Calculated properties

Crystal & Symmetry & System & Theory & Remark & Calculated band-gap energy [eV] & measured \\
\hline
monoclinic ordered PbHgS$_{0.5}$Te$_{1.5}$ & C2/m, #12 & - & HSE & - & 0.0 & - \\
hexagonal BGaN$_2$ & P$\bar{6}$m2, #187 & at 2 GPa & HSE06+D3 & - & 2.4 & - \\
orthorhombic GaMoPt & Cmmm, #65 & under uniaxial strain of -1% in the [100] direction & GGA-PBEsol & - & 0.0 & - \\
monoclinic ordered SnS$_{0.75}$Te$_{0.25}$ & C2/m, #12 & - & r²SCAN & - & 0.0 & - \\
orthorhombic Al$_4$CuNiRh$_2$ & Amm2, #38 & constrained to the Co$_2$NiCuAl$_4$ lattice & r²SCAN & - & 0.0 & - \\
orthorhombic AgIn$_5$Y$_6$ & Cmmm, #65 & - & WC & - & 0.0 & - \\
tetragonal barium digermanide & I4/mmm, #139 & - & HSE & - & 0.0 & BaGe2 (orthorhombic, Pnma): band gap 1.0 eV \\
tetragonal Be$_2$Hg$_2$Te$_5$Zn & I$\bar{4}$m2, #119 & - & B3PW91 & - & 1.8 & - \\
NiAs-type niobium(II) sulfide & - & under uniaxial strain of -1.5% in the [1$\bar{1}$00] direction & HSE12 & - & 0.0 & - \\
hexagonal BFe$_6$Si$_2$ & P$\bar{6}$2m, #189 & - & PBEsol+DMFT & - & 0.0 & - \\
orthorhombic Ba$_2$HfOS$_3$ & Immm, #71 & (001) plane strained biaxially by -1% & evGW0@r²SCAN & - & 3.1 & - \\
monoclinic Cd$_3$Mg$_3$S$_3$Se$_2$Te & Cm, #8 & - & GW (G0W0 from r²SCAN) & - & 2.6 & - \\
rhombohedral CuGe$_2$InO$_6$ & R3, #146 & constrained to the CuInSi$_2$O$_6$ lattice & HSE & - & 1.7 & - \\
hexagonal CoMn$_2$Ni & P$\bar{6}$m2, #187 & constrained to the CoNiPt$_2$ lattice & DFT-LDA & - & 0.0 & - \\
monoclinic tantalum disilicide & C2/m, #12 & under uniaxial strain of -1% in the [001] direction & DFT-LDA & - & 0.0 & unstrained TaSi2 (P6222): band gap 0 eV (a metal, no gap) \\
orthorhombic Pt$_3$Ta$_4$Ti & Cmmm, #65 & - & GGA-PBEsol & - & 0.0 & - \\
hexagonal GaLaMg & P6$_3$/mmc, #194 & - & HSE & - & 0.0 & - \\
tetragonal ordered W$_{0.5}$Mo$_{0.5}$O$_3$ & P4/nmm, #129 & - & GGA-PBEsol & - & 0.0 & - \\
monoclinic ordered Cd$_{0.6}$Hg$_{0.4}$Se$_{0.6}$Te$_{0.2}$S$_{0.2}$ & Cm, #8 & - & HSE & - & 0.7 & - \\
rhombohedral MoS$_3$Se$_3$TiZr & R3, #146 & - & TASK & - & 0.0 & - \\
rhombohedral C$_4$Nb$_2$TaW & R3m, #160 & R3m chemical order, 20% hetero-pairs & GGA-PBEsol & - & 0.0 & - \\
tetragonal Ag$_8$Ni & I4/mmm, #139 & +3% biaxial (001) strain at constant perpendicular cell length & HSE & - & 0.0 & - \\
orthorhombic AsKS$_3$ & Immm, #71 & - & B3LYP & - & 2.6 & - \\
cadmium silicon diphosphide chalcopyrite & - & (001) plane strained biaxially by -1.5% & HSE & - & 2.2 & unstrained CdSiP2 (chalcopyrite, I-42d): band gap 2.1 eV (77 K, pseudodirect) \\
trigonal Cl$_6$In$_2$Zr & P$\bar{3}$1m, #162 & at 3 GPa & HSE & - & 2.3 & - \\
trigonal ordered Mg$_{0.25}$Cd$_{0.75}$S$_{0.75}$Te$_{0.25}$ & P3m1, #156 & - & HSE & - & 0.9 & - \\
trigonal HfO$_6$TaY & P$\bar{3}$1c, #163 & - & HSE & - & 5.8 & - \\
tetragonal molybdenum monoboride & I4$_1$/amd, #141 & under uniaxial strain of +1% in the [001] direction & HSE & - & 0.0 & unstrained MoB (α, I41/amd): band gap 0 eV (metallic, no gap) \\
BiSbTe2Se2 & Cm & at 1.5 GPa & AK13 & doubtful: the cells may differ in a second way, such as a distortion that only some of them made, so their differences needn't come from the stated change & 0.0 & - \\
K2PdBr3Cl & Amm2 & - & DD-r²SCANH & - & 4.4 & - \\
trigonal PbSSe$_3$Zn$_3$ & P3m1, #156 & constrained to the PbCd$_3$SSe$_3$ lattice & r²SCAN & - & 1.3 & - \\
C14H4S12 & P21 & -1.6% uniaxial strain along [100] & DD-r²SCANH & - & 3.0 & - \\